Ra2PuS6 in P42/nmc was studied in r2SCAN+rVV10, where its in-plane (ab) hole effective mass equals 1.6 m0. GaPSe2S2 in C2 was studied in r2SCAN+rVV10, where its effective mass of holes at 11° to the ab-plane normal equals 0.70 m0, its mh* (∥ b) equals 0.79 m0 and its hole eff. mass (11° from a) equals 0.89 m0. Within r2SCAN+U, Cs2Mg3NpF12 in R-3m is found to have a Mg quadrupolar coupling constant CQ (absolute value) of 11.3 MHz and a Mg NQR frequency ν_NQR (highest line) of 3.38 MHz. ZrCo2Zn in P4/mmm was studied in DFT (r2SCAN), where its reflectance at 450 nm equals 54 %, its reflectance at 550 nm equals 55 %, its reflectance at 633 nm equals 55 % and its reflectance at 650 nm equals 55 %. Within r2SCAN+rVV10 shifted to the HSE06 gap, Cs5(AsO4)F2 in Amm2 is found to have a real part of the refractive index for E ∥ a at 589 nm of 1.65, a nb(589 nm) of 1.65 and a n (E ∥ c, λ = 589 nm) of 1.64. Ni2CuSn in Pmmn was studied in DFT (r2SCAN), where its real part of the relative permittivity at 633 nm equals -3.3 and its imaginary part of the dielectric constant at a wavelength of 633 nm equals 13. Within DFT (r2SCAN), K3Cu3As2 in R-3m is found to have an E_f of -0.39 eV atom⁻¹. Within DFT (r2SCAN), Sm2ZrS5 in Pnma is found to have an energy offset between the first and second valence bands of 0.18 eV. Within DFT (r2SCAN), Zr3NbO in Pm-3m is found to have an occupation n_4d per Zr atom of 2.9, a centroid of the occupied Zr 4d PDOS (EF = 0) of -1.99 eV, an occupation n_4d per Nb atom of 4.3, a centroid of the occupied Nb 4d PDOS (EF = 0) of -1.53 eV, an occupation n_2p per O atom of 4.8 and a centroid of the occupied O 2p PDOS (EF = 0) of -7.39 eV. Within r2SCAN+rVV10, In2Ga3As3S3 in Pmm2 is found to have an energy offset between the first and second valence bands of 0.02 eV. RhAsS in Pca21 was studied in hybrid DFT (HSE06), where its calculated direct band gap equals 2.31 eV and its calculated electronic band gap Eg with SOC included equals 1.84 eV. When RhAsS (phase not stated) is measured, the band gap is 1.2 eV. Within hybrid DFT (HSE06), GaMoF6 in R-3 is found to have a calculated energy gap of 4.34 eV. Within DFT (r2SCAN), Ti4InC2 in R-3m is found to have an average Bader charge of Ti of 1.27 e, an average Bader charge of In of -0.84 e and an average Bader charge of C of -2.11 e. CaRh4Ge6 in I-42m was studied in DFT (r2SCAN), where its mean ε2 over 800–2500 nm (interband only, no Drude term) equals 16. Within DFT (r2SCAN), Na2LiSc3Se6 in C2/m is found to have a Vzz(Na) of -0.152 ×10²¹ V/m², an asymmetry parameter η of the Na EFG tensor of 0.04, a Na quadrupolar coupling constant CQ (absolute value) of 0.382 MHz, a Na NQR frequency ν_NQR (highest line) of 0.191 MHz, a Vzz(Li) of -0.018 ×10²¹ V/m² and an asymmetry parameter η of the Li EFG tensor of 0.17. Cu2BeSiS4 in I-42m was studied in DFT (r2SCAN), where its occupation n_3d per Cu atom equals 9.8, its copper 3d band centre (filled states only, valence band top at zero) equals -2.02 eV, its occupation n_3p per Si atom equals 2.2, its occupation n_3p per S atom equals 4.7 and its sulfur 3p band centre (filled states only, valence band top at zero) equals -4.61 eV.